{"compound": "gas-phase reaction Mo(NMe2)5 → MoH(NMe2)4 + MeN=CH2", "method": "transition-state theory on r2SCAN-D4//PBE0-D3(BJ)", "remark": "not checked against measurements; the saddle lies below the separated products", "log10 of the high-pressure-limit unimolecular rate constant k∞ in s⁻¹ at 200 °C": -0.7, "log10 of the high-pressure-limit unimolecular rate constant k∞ in s⁻¹ at 300 °C": 1.8, "log10 of the high-pressure-limit unimolecular rate constant k∞ in s⁻¹ at 400 °C": 3.5}
{"compound": "gas-phase reaction CrO2(NMe2)2 → CrO2H(NMe2) + MeN=CH2", "method": "transition-state theory on CCSD(T)//PBE0-D3(BJ)", "remark": "not checked against measurements", "log10 of the high-pressure-limit unimolecular rate constant k∞ in s⁻¹ at 200 °C": -9.9, "log10 of the high-pressure-limit unimolecular rate constant k∞ in s⁻¹ at 300 °C": -5.8, "log10 of the high-pressure-limit unimolecular rate constant k∞ in s⁻¹ at 400 °C": -3.0}
{"compound": "gas-phase reaction Mo(NMe2)6 → MoH(NMe2)5 + MeN=CH2", "method": "transition-state theory on ωB97M-V", "remark": "not checked against measurements", "log10 of the high-pressure-limit unimolecular rate constant k∞ in s⁻¹ at 200 °C": -11.8, "log10 of the high-pressure-limit unimolecular rate constant k∞ in s⁻¹ at 300 °C": -7.4, "log10 of the high-pressure-limit unimolecular rate constant k∞ in s⁻¹ at 400 °C": -4.3}
{"compound": "gas-phase reaction AlH2(NEt2) → AlH2(NHEt) + C2H4", "method": "transition-state theory on r2SCAN-D4//PBE0-D3(BJ)", "remark": "not checked against measurements", "log10 of the high-pressure-limit unimolecular rate constant k∞ in s⁻¹ at 200 °C": -19.2, "log10 of the high-pressure-limit unimolecular rate constant k∞ in s⁻¹ at 300 °C": -13.4, "log10 of the high-pressure-limit unimolecular rate constant k∞ in s⁻¹ at 400 °C": -9.3}